DFT results

Compound, Space group, Functional, Result
As1 Mg5 Pd6, "Cmmm, no. 65", DFT (r2SCAN), average Mg Bader charge 1.59 e; average Pd Bader charge -1.28 e; average As Bader charge -0.28 e
Au2 Ba8 Pt1 Rh1, "P2/m, no. 10", DFT (r2SCAN), volume per atom 46 Å³/atom
K3TlCl6, P21/c, r2SCAN+rVV10 shifted to the HSE06 gap, n_∞ 1.71; optical permittivity ε_opt 2.92; 589 nm refractive index 1.75; Δn(λ → ∞) 0.002; birefringence value (Δn) at λ = 589 nm 0.003; ν_d 24
Bi1 Hf4 P2 Sb1, "P-6m2, no. 187", DFT (r2SCAN), d_NN(Hf–P) 2.57 angstrom; d_NN(Hf–Sb) 2.93 angstrom; d_NN(Hf–Bi) 3.00 angstrom
CaYGaGe, Amm2, DFT (r2SCAN), volume per atom 24 Å³/atom
As1 B3 La4 Rh12, "Im-3m, no. 229", DFT (r2SCAN), interband contribution to ε_2 at 0.5 eV 8.3; interband contribution to ε_2 at 0.75 eV 11; interband contribution to ε_2 at 1 eV 15; interband contribution to ε_2 at 1.25 eV 22; interband contribution to ε_2 at 1.5 eV 29; interband contribution to ε_2 at 2 eV 24
Mg30 Ni1 O32 Zn1, "P4/mmm, no. 123", r2SCAN+U, m* of holes parallel to the (001) plane 2.5 m0; hole effective mass along [001] 47 m0
Sr2Ir3Sn5, Ibam, DFT (r2SCAN), EFG V_zz (Sr) 1.99 ×10²¹ V/m²; η of the EFG at Sr 0.02; Sr quadrupolar coupling constant C_Q (absolute value) 14.7 MHz; position of the highest-frequency peak in the strontium NQR spectrum 2.45 MHz
Ce1 Gd3 N4, "P2/c, no. 13", DFT (r2SCAN), d_NN(Ce–N) 2.48 angstrom; d_NN(Gd–N) 2.49 angstrom
Mn1 Pd7, "Cmmm, no. 65", DFT (r2SCAN), stiffness matrix element C44 89.1 GPa; stiffness matrix element C55 87.1 GPa; stiffness matrix element C66 38.6 GPa
Bi1 Cl2 I1, "C2/m, no. 12", r2SCAN+rVV10, in-plane conduction-band effective mass 0.56 m0; electron density-of-states effective mass 0.84 m0; conduction band effective density of states N_c at room temperature 1.9e+19 per cm³; ΔE to next CB 0.40 eV; effective hole mass 1.6 m0; in-plane effective mass of holes 1.7 m0
Rb3TaTe2S2, Fmm2, r2SCAN+rVV10 shifted to the HSE06 gap, computed blueshift of the absorption onset from the bandgap 0.02 eV; direct optical absorption onset E_onset at 10 μm⁻¹ 2.98 eV; direct-transition absorption coefficient α(589 nm) 0.00 per μm; ideal solar conversion efficiency of a 0.5 micron thick PV cell without phonon-assisted absorption 11.5 %
Ba2 Mn1 Se3, "Pnma, no. 62", r2SCAN+rVV10, average Ba Bader charge 1.44 e; average Mn Bader charge 1.04 e; average Se Bader charge -1.31 e
Mn1 Ni1 O6 Ti2, "R3, no. 146", r2SCAN+U shifted to the HSE06 gap, direct optical absorption onset E_onset at 1 μm⁻¹ 3.42 eV; computed blueshift of the absorption onset from the bandgap 0.02 eV; direct optical absorption onset E_onset at 10 μm⁻¹ 3.56 eV; direct-transition absorption coefficient α(589 nm) 0.00 per μm; ideal solar conversion efficiency of a 0.5 micron thick PV cell without phonon-assisted absorption 1.6 %
Bi2 Ca1 F4 S2, "I4/mmm, no. 139", DFT (r2SCAN), volume per atom 16 Å³/atom
stannite CZGS, "I-42m, no. 121", DFT (r2SCAN), hydrostatic pressure coefficient of the energy gap 50.8 meV/GPa; computed slope of E_g versus the natural logarithm of volume -4.25 eV; computed direct-gap volume deformation potential a_V -4.25 eV; K 83.5 GPa
Ni3 Ru1 Si4 Y2, "P-4m2, no. 115", DFT (r2SCAN), spectral width of the hyperbolic regime 0.00 eV; mean imaginary part of the interband dielectric function from 800 to 2500 nm 35
As1 Fe1 Pt5, "P4/mmm, no. 123", DFT (r2SCAN), number of electrons in occupied 3d states per Fe atom 6.3; centre of gravity of the occupied Fe 3d states with respect to the Fermi energy -4.65 eV; number of electrons in occupied 5d states per Pt atom 9.0; centre of gravity of the occupied Pt 5d states with respect to the Fermi energy -3.74 eV; number of electrons in occupied 4s states per As atom 1.6; centre of gravity of the occupied As 4s states with respect to the Fermi energy -12.93 eV
Ga2 Nb2 Ti1, "P4/mbm, no. 127", DFT (r2SCAN), closest Ga–Ga contact distance 2.48 angstrom; d_NN(Nb–Ga) 2.61 angstrom; d_NN(Ti–Ga) 2.71 angstrom
Ag1 Cl6 Rb1 Zn2, "C2/c, no. 15", r2SCAN+rVV10 shifted to the HSE06 gap, n_∞ 1.69; optical permittivity ε_opt 2.86; 589 nm refractive index 1.71; Δn(λ → ∞) 0.026; birefringence value (Δn) at λ = 589 nm 0.028; ν_d 41
Ag1 Cu1 Zn2, "P4/mmm, no. 123", DFT (r2SCAN), K_0 120 GPa
Bi1 Ho1 K2 S4, "P2/m, no. 10", r2SCAN+rVV10, energy separation ΔE to the next valence band 0.53 eV
I6 Nb1 Rb2, "C2/m, no. 12", r2SCAN+rVV10, "m*_h,b 1.4 m0"
Ag1 C1 Co1 La2, "P4/mmm, no. 123", DFT (r2SCAN), number of electrons in occupied 4d states per Ag atom 9.7; centre of gravity of the occupied Ag 4d states with respect to the Fermi energy -5.25 eV; number of electrons in occupied 2p states per C atom 3.3; centre of gravity of the occupied C 2p states with respect to the Fermi energy -3.00 eV
C17H17BrClNO3, "P-1, no. 2", r2SCAN+rVV10, E_hull 232 meV per atom; crystal binding energy relative to isolated atoms 4.86 eV atom⁻¹; density 1.66 g/cm^3
C11H13ON4Cl, "P1, no. 1", r2SCAN+rVV10 shifted to the HSE06 gap, direct optical absorption onset E_onset at 1 μm⁻¹ 4.38 eV; computed blueshift of the absorption onset from the bandgap 0.25 eV; direct optical absorption onset E_onset at 10 μm⁻¹ 4.43 eV; direct-transition absorption coefficient α(589 nm) 0.00 per μm; ideal solar conversion efficiency of a 0.5 micron thick PV cell without phonon-assisted absorption 0.0 %
Rb5LiO2Te, P4/mmm, hybrid DFT (HSE06), computed smallest direct gap 1.95 eV; computed band gap including spin-orbit coupling 1.95 eV; computed min. direct gap (incl. SOC) 1.96 eV
Ba1 F6 K1 Ti1, "C2/c, no. 15", r2SCAN+U, formation energy -3.7 eV atom⁻¹
Bi2 Cu1 O6 Pd1, "P2_1/c, no. 14", hybrid DFT (HSE06), computed energy gap 1.8 eV
Au1 Rb2 Ta1 Te4, "Fddd, no. 70", r2SCAN+rVV10, computed min. direct gap (incl. SOC) 1.25 eV
Y3AgC, Pnma, DFT (r2SCAN), magnetization 0.10 T; Fermi-level spin polarization 16 %
Al1 Mn1 Te4, "P2/m, no. 10", r2SCAN+rVV10, magnetization M 0.0 μB per atom